First-principles data

| Compound | Case | Theory | Result |
|---|---|---|---|
| third transition state in the aqueous cleavage of the Si-N bond of Si(NH2)2-NH in the ring Si(NH2)2NH(SiH2NH) (a cluster model of silicon nitride) by H3PO4 | 3 further explicit waters, etchant at 1 mol/L, associative path; at this point: Si-N breaks | B3LYP-D4/C-PCM | d(Si–N) for the bond to the leaving group 2.541 Å; magnitude of the imaginary frequency ν‡ 124 1/cm |
| third transition state in the aqueous cleavage of the Si-N bond of Si(NH2)(OH)2-NHSiH3 (a cluster model of silicon nitride) by acid hydrolysis with H3O⁺ | 3 further explicit waters, etchant at 1 mol/L, associative path; at this point: H transfer | B3LYP-D4/C-PCM | d(Si–N) for the bond to the leaving group 1.805 Å; magnitude of the imaginary frequency ν‡ 917 1/cm |
| third intermediate in the aqueous cleavage of the Si-N bond of Si(NH2)3-NHSi(NH2)3 (a cluster model of silicon nitride) by water (helped by H3PO4) | 3 further explicit waters, etchant at 1 mol/L, associative path; at this point: adduct | B3LYP-D4/C-PCM | d(Si–N) for the bond to the leaving group 2.030 Å; Si–O bond distance (new bond) 1.656 Å; ∠(new bond, bond to LG) 91 degrees |
| second intermediate in the aqueous cleavage of the Si-N bond of Si(NHSiH3)(OH)2-NHSiH3 (a cluster model of silicon nitride) by HF with H3O⁺ | 3 further explicit waters, etchant at 1 mol/L, its parts already together, associative path; at this point: adduct | B3LYP-D4/C-PCM | d(Si–N) for the bond to the leaving group 1.967 Å; Si–F bond distance (new bond) 1.637 Å; ∠(new bond, bond to LG) 87 degrees |
| the second transition state in the aqueous cleavage of the Si-N bond of Si(NHSiH3)2(OH)-NHSiH3 (a cluster model of silicon nitride) by H2PO4⁻ | 3 further explicit waters, etchant at 1 mol/L, associative path; at this point: Si-N breaks | B3LYP-D4/C-PCM | d(Si–N) for the bond to the leaving group 2.624 Å; magnitude of the imaginary frequency ν‡ 89 1/cm |
| third intermediate in the aqueous cleavage of the Si-N bond of Si(NH2)F2-NHSiH3 (a cluster model of silicon nitride) by water | 3 further explicit waters, in pure water, associative path; at this point: adduct | B3LYP-D4/C-PCM | d(Si–N) for the bond to the leaving group 1.719 Å; Si–O bond distance (new bond) 1.661 Å; ∠(new bond, bond to LG) 124 degrees |
| initial intermediate in the rupture of the Si-N bond of Si(NH2)2F-NHSiH3, a molecular model of silicon nitride, by the HF2⁻ anion in water | 2 further explicit waters, etchant at 1 mol/L, associative path; at this point: adduct | B3LYP-D4/C-PCM | d(Si–N) for the bond to the leaving group 1.747 Å |
| the third transition state in the aqueous cleavage of the Si-N bond of Si(CH3)2(NH2)-NHSiH3 (a cluster model of SiCN) by acid hydrolysis with H3O⁺ | 3 further explicit waters, etchant at 1 mol/L, associative path; at this point: Si-N breaks | B3LYP-D4/C-PCM | d(Si–N) for the bond to the leaving group 2.994 Å; magnitude of the imaginary frequency ν‡ 69 1/cm |
| the second intermediate in the aqueous cleavage of the Si-N bond of Si(NH2)2-NH in the ring Si(NH2)2NH(SiH2NH) (a cluster model of silicon nitride) by H3PO4 | 3 further explicit waters, etchant at 1 mol/L, associative path; at this point: adduct | B3LYP-D4/C-PCM | d(Si–N) for the bond to the leaving group 2.067 Å; Si–O bond distance (new bond) 1.669 Å; ∠(new bond, bond to LG) 92 degrees |
| fourth intermediate in the aqueous cleavage of the Si-N bond of SiF3-N(SiH3)2 (a cluster model of silicon nitride) by water (helped by H2SO4) | 3 further explicit waters, etchant at 1 mol/L, its parts already together, associative path; at this point: adduct | B3LYP-D4/C-PCM | d(Si–N) for the bond to the leaving group 1.982 Å; Si–O bond distance (new bond) 1.647 Å; ∠(new bond, bond to LG) 88 degrees |
| the second intermediate in the aqueous cleavage of the Si-N bond of Si(NH2)3-NHSiF3 (a cluster model of silicon nitride) by water | 3 further explicit waters, in pure water, associative path; at this point: adduct | B3LYP-D4/C-PCM | d(Si–N) for the bond to the leaving group 1.782 Å; Si–O bond distance (new bond) 1.768 Å; ∠(new bond, bond to LG) 93 degrees |
| first activated complex in the rupture of the Si–N bond of Si(NHSiH3)3–NH2 (a cluster mimicking silicon nitride) by HF2⁻ in aqueous medium | 3 further explicit waters, etchant at 1 mol/L, associative path; at this point: Si-F forms | B3LYP-D4/C-PCM | d(Si–N) for the bond to the leaving group 1.840 Å; magnitude of the imaginary frequency ν‡ 72 1/cm; forming Si–F bond distance 2.403 Å; attack angle relative to the bond to the leaving group 76 degrees |
| product complex of the gas-phase reaction Si(CH3)3(NHSi(CH3)3) + Si(OH)3(Si(OH)3) → Si(CH3)3(Si(OH)3) + Si(CH3)3(NHSi(OH)3) | singlet; second reactant: a molecular model of an oxygen vacancy, which is an Si-Si bond; surface modeled: silica | ωB97X-D3(BJ) | Si-N bond distance (bond that forms during the reaction) 1.70 Å; Mayer bond order for the silicon–nitrogen bond established in the course of the reaction 1.17 |
| first intermediate of Si-N bond cleavage by NH3 in the silicon nitride cluster model SiF3-NHSiH3 in water | 3 further explicit waters, etchant at 1 mol/L, associative path; at this point: adduct | B3LYP-D4/C-PCM | d(Si–N) for the bond to the leaving group 1.740 Å; Si–O bond distance (new bond) 1.682 Å; ∠(new bond, bond to LG) 124 degrees |
| the fifth intermediate in the aqueous cleavage of the Si-N bond of Si(SiH3)(NH2)2-NHSiH3 (a cluster model of silicon-rich nitride) by HF | 3 further explicit waters, etchant at 1 mol/L, associative path; at this point: adduct | B3LYP-D4/C-PCM | d(Si–N) for the bond to the leaving group 2.063 Å |
| the third intermediate in the aqueous cleavage of the Si-N bond of Si(NH2)2(OH)-NHSiH3 (a cluster model of silicon nitride) by water (helped by H3PO4) | 3 further explicit waters, etchant at 1 mol/L, associative path; at this point: adduct | B3LYP-D4/C-PCM | d(Si–N) for the bond to the leaving group 1.772 Å |
| the gas-phase reaction Si(CH3)3(OCH3) + Si(NH2)4 → Si(CH3)3(NHSi(NH2)3) + CH3OH | second reactant: a molecular model of an amino group; surface modeled: silicon nitride | ωB97X-D3(BJ) | r_Si–N (new bond in product 1) 1.74 Å; Mayer bond order of the first product's new silicon–nitrogen bond 1.07; partial charge on the reaction-site silicon of the first product (Hirshfeld) 0.42 e; newly formed H–O bond distance in product 2 0.96 Å; Mayer bond order of the second product's new hydrogen–oxygen bond 0.98 |
| second transition state in the aqueous cleavage of the Si-N bond of Si(NH2)2-NH in the ring Si(NH2)2NH(SiH2NH)2 (a cluster model of silicon nitride) by acid hydrolysis with H3O⁺ | 3 further explicit waters, etchant at 1 mol/L, associative path; at this point: 2 H transfers | B3LYP-D4/C-PCM | d(Si–N) for the bond to the leaving group 1.774 Å; magnitude of the imaginary frequency ν‡ 381 1/cm |
| the first intermediate in the aqueous cleavage of the Si-N bond of Si(SiH3)(NH2)2-NHSiH3 (a cluster model of silicon-rich nitride) by HF | 3 further explicit waters, etchant at 1 mol/L, associative path; at this point: adduct | B3LYP-D4/C-PCM | d(Si–N) for the bond to the leaving group 1.737 Å; Si–F bond distance (new bond) 1.759 Å; ∠(new bond, bond to LG) 90 degrees |
| the first transition state in the aqueous cleavage of the Si-N bond of SiH(NH2)2-NHSiH3 (a cluster model of hydrogen-rich nitride or polysilazane) by acid hydrolysis with H3O⁺ | 3 further explicit waters, etchant at 1 mol/L, associative path; at this point: Si-O forms | B3LYP-D4/C-PCM | d(Si–N) for the bond to the leaving group 1.703 Å; magnitude of the imaginary frequency ν‡ 40 1/cm; forming Si–O bond distance 2.630 Å; attack angle relative to the bond to the leaving group 85 degrees |
| Si(NH2)2(OH)-NH2 cluster model of silicon nitride at the third transition state of H3PO4-mediated Si–N bond hydrolysis in water | 3 further explicit waters, etchant at 1 mol/L, associative path; at this point: Si-N breaks | B3LYP-D4/C-PCM | d(Si–N) for the bond to the leaving group 2.588 Å; magnitude of the imaginary frequency ν‡ 105 1/cm |
| third intermediate in the aqueous cleavage of the Si-N bond of Si(NH2)3-NHSiH3 (a cluster model of silicon nitride) by H2SO4 | 3 further explicit waters, etchant at 1 mol/L, its parts already together, associative path; at this point: adduct | B3LYP-D4/C-PCM | d(Si–N) for the bond to the leaving group 1.711 Å; Si–O bond distance (new bond) 1.636 Å; ∠(new bond, bond to LG) 126 degrees |
| the third intermediate in the aqueous cleavage of the Si-N bond of SiF3-NHSiH3 (a cluster model of silicon nitride) by NH2O⁻ | 3 further explicit waters, etchant at 1 mol/L, associative path; at this point: adduct | B3LYP-D4/C-PCM | d(Si–N) for the bond to the leaving group 1.781 Å |
| second transition state of H3PO4-aided water attack on the silicon nitride model cluster SiF3-N(SiH3)2 in aqueous solution (Si–N cleavage pathway) | 3 further explicit waters, etchant at 1 mol/L, associative path; at this point: 2 H transfers | B3LYP-D4/C-PCM | d(Si–N) for the bond to the leaving group 1.737 Å; magnitude of the imaginary frequency ν‡ 180 1/cm |